Calculated properties

MS-B86bl run on (0001) Ca4Pt3 surface in R-3m, no. 166, 7.9 Å film finished: electron work function = 2.31 eV
r²SCAN+D3(BJ) run on In2Al2P3As in P3m1, no. 156, Sn_Al center (next to 1 As and 3 P), 1 in 8 (remark: doubtful: the moment doesn't fit the electron count, so bands are partly filled on this k-mesh) finished: total magnetization of the cell = 0.556 μB, maximum site-projected spin moment = 0.096 μB
r²SCAN run on Sc4GeTe4 in C2/m, no. 12 finished: shortest interatomic contact = 2.762 angstrom
PBEsol run on Ba2Lu2O5 in Ima2, no. 46, N_O center (site 1 of 3), 1 in 20 (remark: doubtful: it relaxed to a cell whose proportions differ from the given one's by over 8%) finished: total magnetization of the cell = 0.795 μB, maximum site-projected spin moment = 0.423 μB
HISS+SOC run on (11-20) CdGaSbSe surface in R3m, no. 160, 10.8 Å film (remark: doubtful: it includes the strain energy of another functional's geometry) finished: surface energy σ = 0.46 J/m2
PBEsol run on TiNb2Mo5 in I4/mmm, no. 139 finished: electronic density of states near the Fermi level (within about 0.4 eV) = 0.782 states/eV per atom, Hill-averaged shear modulus GH = 79.79 GPa, Hill-averaged Young's modulus = 214.8 GPa, second-order elastic constant C11 = 390.2 GPa, second-order elastic constant C12 = 152.0 GPa, second-order elastic constant C13 = 154.5 GPa
HSE06 run on Fe4CoB2Si in Fmmm, no. 69, Ga_B center, 1 in 8 finished: electronic density of states near the Fermi level (within about 0.4 eV) = 0.270 states/eV per atom, spin polarization P close to the Fermi level = -37.84 %, total magnetization of the cell = 45.91 μB, maximum site-projected spin moment = 2.850 μB
PBEsol run on Y8CGe3Te4 in R-3m, no. 166, Y_i^{0} center, 32-atom cell (remark: doubtful: the moment doesn't fit the electron count, so bands are partly filled on this k-mesh) finished: calculated E_LUMO − E_HOMO = 0.000 eV